| compound | space group | case | functional | remark | result |
|---|---|---|---|---|---|
| Zr4BTe4 | C2/m | (010) surface, 3.7 Å film | PBEsol | - | density of states within about 0.2 eV of the Fermi level 0.784 states/eV per atom |
| CaNiCN | - | (100)-oriented slab, about 9 Å thick (on the ordered crystal's own axes) | r2SCAN | - | density of states within about 0.2 eV of the Fermi level 0.424 states/eV per atom |
| Rh2In2Sn | - | (10-10) film, about 8 Å thick (on the ordered crystal's own axes) | SOGGA | - | density of states within about 0.2 eV of the Fermi level 0.545 states/eV per atom |
| Mg3Zr4 | P63/m | (0001) surface, 9.9 Å film | r²SCAN+rVV10 | - | density of states within about 0.2 eV of the Fermi level 1.008 states/eV per atom |
| ScAgGa | P-62m | (10-10) surface, 12.8 Å film | r2SCAN | doubtful | density of states within about 0.2 eV of the Fermi level 0.567 states/eV per atom |
| DyS | - | (110) film, about 8 Å thick, with Y for the outermost Dy | PBEsol | doubtful | density of states within about 0.2 eV of the Fermi level 1.990 states/eV per atom |
| FeCoHfSi2 (100) surface | I-4m2, no. 119 | 5.6 Å film | HISS | - | density of states within about 0.2 eV of the Fermi level 0.342 states/eV per atom |
| SrZnIn2Sn (100) surface | I4mm, no. 107 | 4.7 Å film | r²SCAN+D3(BJ) | doubtful | density of states within about 0.2 eV of the Fermi level 0.569 states/eV per atom |
| Ti2Ga3 (110) surface | P4/m, no. 83 | 13.2 Å film | BEEF-vdW | - | density of states within about 0.2 eV of the Fermi level 0.762 states/eV per atom |
| WPt5Zn4 (110) surface | P4/mmm, no. 123 | 3.9 Å film | HSE06 | - | density of states within about 0.2 eV of the Fermi level 0.487 states/eV per atom |
| Ag5Al3 (100) surface | C2/m, no. 12 | 13.9 Å film | r2SCAN | - | density of states within about 0.2 eV of the Fermi level 0.265 states/eV per atom |
| Ti5Co7 | P-3m1 | (10-10) surface, 8.2 Å film | r2SCAN | doubtful | density of states within about 0.2 eV of the Fermi level 1.081 states/eV per atom; spin polarisation near the Fermi level -40.46 %; largest spin moment on one atom 1.697 μB |
| Mn3Fe2Co (010) surface | Cmm2, no. 35 | 3.9 Å film | HSE12 | - | density of states within about 0.2 eV of the Fermi level 0.255 states/eV per atom; spin polarisation near the Fermi level -10.13 %; largest spin moment on one atom 3.976 μB |
| Fe3Ir | Pmmn, no. 59 | - | HSE06 | - | density of states within about 0.2 eV of the Fermi level 0.429 states/eV per atom; spin polarisation near the Fermi level -49.06 %; largest spin moment on one atom 3.118 μB |
| La5NS4 | I4/mmm, no. 139 | - | HISS | - | density of states within about 0.2 eV of the Fermi level 0.347 states/eV per atom |
| Mg2In7 (10-11) surface | P-31m, no. 162 | 8.4 Å film | HSE06 | doubtful | density of states within about 0.2 eV of the Fermi level 0.350 states/eV per atom |
| Sn2Se3 | R-3m, no. 166 | ultrathin sheet, 3 layers | LDA (VWN) | - | density of states within about 0.2 eV of the Fermi level 0.439 states/eV per atom |
| BaRhCu2 | R3m, no. 160 | - | OFR2 | - | density of states within about 0.2 eV of the Fermi level 0.496 states/eV per atom; mean Fermi velocity 5.134 10⁵ m/s |
| LaIrGeN (100) surface | P4/nmm, no. 129 | 10.1 Å film | r2SCAN | - | density of states within about 0.2 eV of the Fermi level 0.335 states/eV per atom |
| Ag2Al | P21/m | (010) surface, 7.5 Å film | TM | - | density of states within about 0.2 eV of the Fermi level 0.276 states/eV per atom |
| TaRh (101) surface | P4/mmm, no. 123 | 9.1 Å film | HISS+SOC | doubtful: the cells may differ in a second way, such as a distortion that only some of them made, so their differences needn't come from the stated change | density of states within about 0.2 eV of the Fermi level 0.625 states/eV per atom |
| PdZrSb2 | P4/nmm | - | vdW-DF3-opt2 | - | density of states within about 0.2 eV of the Fermi level 0.400 states/eV per atom |
| CaYSeS (11-20) surface | R3m, no. 160 | 5.9 Å film | r²SCAN+rVV10 | - | density of states within about 0.2 eV of the Fermi level 0.453 states/eV per atom |
| Ga4N3P | R3m | - | r2SCAN | - | density of states within about 0.2 eV of the Fermi level 0.049 states/eV per atom |
| YCoGe2 | Cmcm | (100) surface, 8.2 Å film | r2SCAN | - | density of states within about 0.2 eV of the Fermi level 0.719 states/eV per atom |
| Sr3In4Ga2 (010) surface | C2/m, no. 12 | 7.3 Å film | PBEsol | - | density of states within about 0.2 eV of the Fermi level 0.705 states/eV per atom |
| In6P2As3Sb | P2/m | (110) surface, 10.3 Å film | PBEsol | - | density of states within about 0.2 eV of the Fermi level 0.267 states/eV per atom |
| Mo3Co3Al2 (10-10) surface | R32, no. 155 | 8.0 Å film | HSE06 | - | density of states within about 0.2 eV of the Fermi level 0.608 states/eV per atom |
| TaCrAlC | P-6m2, no. 187 | - | N12 | - | density of states within about 0.2 eV of the Fermi level 0.634 states/eV per atom; spin polarisation near the Fermi level 20.28 %; largest spin moment on one atom 0.450 μB |
| MnFeNi2 (11-20) surface | R3m, no. 160 | 6.1 Å film | HSE06 | doubtful: the result may owe much to the strain of another method's geometry | density of states within about 0.2 eV of the Fermi level 0.153 states/eV per atom; spin polarisation near the Fermi level 15.11 %; largest spin moment on one atom 4.064 μB |
| VPd6Cu5 (010) surface | Cmmm, no. 65 | 11.7 Å film | r2SCAN | - | density of states within about 0.2 eV of the Fermi level 0.504 states/eV per atom |
| BaZn2Si2 (100) surface | I4/mmm, no. 139 | 6.7 Å film | r2SCAN | - | density of states within about 0.2 eV of the Fermi level 0.310 states/eV per atom |